DFT results

Formula, Space group, Case, Method, Remark, Result
titanium nitride (TiN), "Fm-3m, #225", "under (111)[1-10] shear, all other stress components relaxed", r2SCAN, past the first instability in r2SCAN, energy increase ΔE relative to the unsheared crystal at 21% shear strain 243.0 meV/atom; energy increase ΔE relative to the unsheared crystal at 24.5% shear strain 311.2 meV/atom; energy increase ΔE relative to the unsheared crystal at 28% shear strain 378.5 meV/atom
"In–As bond scission in In(OH)2(H2O)-AsH2, a molecular model of InAs, via acidic hydrolysis with H3O⁺ in water", -, "reactants plus 4 explicit H2O, etchant conc. 1 M, hydrolysis route", ωB97M-V/SMD//B3LYP-D4, "this method missed its lab check; the metal has fewer neighbors than in many solids, so may react far more easily than its film; the metal may hold too few waters; ωB97M-V's barriers on metals are below measured ones", activation free energy at 25 °C (largest rise from the reactants or any earlier minimum) 95.8 kJ/mol; log10 of the pseudo-first-order Eyring rate constant per bond in s⁻¹ at 25 °C and 1 mol/L etchant -4.0